Relaxed structures from a DFT study of the reaction CH3* → CH2* + H* on Si-terminated NiSi2(111) precovered with 3.5 CH3 per nm²

They can include metastable forms and reference structures, such as a clean host or a free molecule. Learned potentials proposed many of the starting structures, and made any amorphous part.

A slab (C4H12Ni36Si72), relaxed in rev-vdW-DF2 with the first 54 atoms held:
124
Lattice="11.5344 0 0 -5.7672 9.9891 0 0 0 27.5" pbc="T T F"
Si 0 2.22 6
Si 3.845 2.22 6
Si 7.69 2.22 6
Si -1.922 5.55 6
Si 1.922 5.55 6
Si 5.767 5.55 6
Si -3.845 8.879 6
Si 0 8.879 6
Si 3.845 8.879 6
Ni 1.922 1.11 6.785
Ni 5.767 1.11 6.785
Ni 9.612 1.11 6.785
Ni 0 4.44 6.785
Ni 3.845 4.44 6.785
Ni 7.69 4.44 6.785
Ni -1.922 7.769 6.785
Ni 1.922 7.769 6.785
Ni 5.767 7.769 6.785
Si 0 0 7.57
Si 3.845 0 7.57
Si 7.69 0 7.57
Si -1.922 3.33 7.57
Si 1.922 3.33 7.57
Si 5.767 3.33 7.57
Si -3.845 6.659 7.57
Si 0 6.659 7.57
Si 3.845 6.659 7.57
Si 1.922 1.11 9.139
Si 5.767 1.11 9.139
Si 9.612 1.11 9.139
Si 0 4.44 9.139
Si 3.845 4.44 9.139
Si 7.69 4.44 9.139
Si -1.922 7.769 9.139
Si 1.922 7.769 9.139
Si 5.767 7.769 9.139
Ni 0 0 9.924
Ni 3.845 0 9.924
Ni 7.69 0 9.924
Ni -1.922 3.33 9.924
Ni 1.922 3.33 9.924
Ni 5.767 3.33 9.924
Ni -3.845 6.659 9.924
Ni 0 6.659 9.924
Ni 3.845 6.659 9.924
Si 0 2.22 10.709
Si 3.845 2.22 10.709
Si 7.69 2.22 10.709
Si -1.922 5.55 10.709
Si 1.922 5.55 10.709
Si 5.767 5.55 10.709
Si -3.845 8.879 10.709
Si 0 8.879 10.709
Si 3.845 8.879 10.709
Si -1.89 3.312 12.271
Si 1.954 3.309 12.283
Si 5.797 3.313 12.282
Si -3.811 6.641 12.284
Si 0.033 6.643 12.282
Si 3.876 6.641 12.283
Si -5.736 9.968 12.281
Si -1.89 9.971 12.292
Si 1.952 9.973 12.284
Ni 0.028 2.2 13.039
Ni 7.727 2.207 13.04
Ni -1.885 5.525 13.04
Ni 1.952 5.528 13.049
Ni 5.804 5.53 13.047
Ni 3.877 8.864 13.048
Ni 3.881 2.202 13.054
Ni -3.813 8.859 13.056
Ni 0.034 8.858 13.056
Si 1.952 1.091 13.828
Si 5.806 1.095 13.83
Si 9.645 1.092 13.846
Si 0.034 4.416 13.846
Si 3.882 4.425 13.848
Si 7.727 4.421 13.846
Si -1.886 7.743 13.831
Si 1.96 7.744 13.849
Si 5.796 7.749 13.849
Si 0.051 2.182 15.452
Si 3.908 2.192 15.499
Si 7.742 2.194 15.452
Si -1.859 5.516 15.452
Si 1.968 5.52 15.465
Si 5.827 5.506 15.464
Si -3.794 8.849 15.499
Si 0.056 8.839 15.5
Si 3.909 8.855 15.465
Ni 1.975 1.088 16.086
Ni 5.834 1.075 16.088
Ni 9.658 1.087 16.122
Ni 0.053 4.395 16.121
Ni 3.889 4.419 16.125
Ni 7.758 4.41 16.121
Ni -1.874 7.727 16.09
Ni 1.994 7.742 16.125
Ni 5.82 7.721 16.124
Si -1.869 3.3 16.909
Si 1.968 3.283 16.917
Si 5.824 3.3 16.948
Si -3.775 6.629 16.916
Si 0.056 6.624 16.947
Si 3.898 6.629 16.907
Si -5.714 9.959 16.946
Si -1.868 9.957 16.932
Si 1.966 9.973 16.916
C 5.847 3.364 18.84
C 0.093 6.574 18.839
C -1.874 9.962 18.832
C 5.747 9.955 18.837
H 0.008 1 19.213
H 3.638 0.976 19.204
H 6.726 2.821 19.221
H 5.905 4.415 19.161
H 0.974 5.998 19.164
H -0.818 6.085 19.217
H -2.616 9.242 19.207
H 4.805 9.481 19.156
H -0.88 9.683 19.21
H 4.931 2.916 19.254
H 0.161 7.591 19.253
H -4.943 9.388 19.257
